compound & symmetry & case & method & remark & Fermi contact term for ⁶⁹Ga [MHz] & Ga-69 dipolar hyperfine constant A$_{dip}$ (A∥ = A$_{iso}$ + 2A_dip) [MHz] \\
\hline
wurtzite GaN & P63mc & Zn on Ga's site, charge 0, spin 1/2, about Cs symmetry, nucleus: Ga with 4 N at 1.93 to 1.96 Å, 4.62 Å from the atom with the most spin, mean of 2 alike & DD-PBE0 on HSE06 geometries & the isotropic part lacks core polarization & -19.6 & 1.18 \\